Calculated properties

amorphous Si4O5N2, reaction Si-N + HCl → Si-Cl + H-N of one molecule with one Si-N bond, at one 1.73 Å bond picked as typical, with the attacked Si bonded to 2 O and 2 N, and the leaving N to 3 Si at angles of 107° and 129° to the bond / r²SCAN+rVV10 (remark: this method missed its lab check on reaction energies; a learned potential made the glass; the attacked bond doesn't fully break) / Δ_rE relative to the infinitely separated molecule and glass, negative if exoergic 1.12 eV
vitreous ZnSnO3, reaction Zn-O + HCl → Zn-Cl + H-O of one molecule with one Zn-O bond, averaged over 2 representative bonds / rev-vdW-DF2 on r²SCAN+rVV10 geometries (remark: the same calculation in r2SCAN+rVV10 missed its lab check on reaction energies; a learned potential made the glass; the search is unsure in glasses with a metal; many such bonds gave no path; at some sites the attacked bond doesn't fully break; at some sites the energy may include a settling of the glass) / Δ_rE relative to the infinitely separated molecule and glass, negative if exoergic 1.05 eV
amorphous WO3, reaction W-O + H2S → W-SH + H-O of one molecule with one W-O bond, at one 2.02 Å bond picked as typical, with the attacked W bonded to 5 O, and the leaving O to 2 W at an angle of 170° to the bond / r²SCAN+rVV10 (remark: this method missed its lab check on reaction energies; a learned potential made the glass; other bonds change too; its cells are open ones, with large voids; the search is unsure in glasses with a metal; the attacked bond doesn't fully break) / Δ_rE relative to the infinitely separated molecule and glass, negative if exoergic -0.51 eV
hydroxylated anatase TiO2(001) (4.7 terminal OH nm⁻²), reaction O-H* + O-TiI3* → (O)2TiI2* + HI (later ligand exchange; following O-H* + TiI4 → O-TiI3* + HI; the grafted Ti is bonded to one O and one OH of the surface), 1.28 nm² simulation cell / rev-vdW-DF2//r²SCAN+rVV10 (remark: not checked against measurements) / reaction energy with products at infinite separation 0.30 eV / energy change of reaction up to the adsorbed products 0.05 eV / E_des of the gaseous product 0.25 eV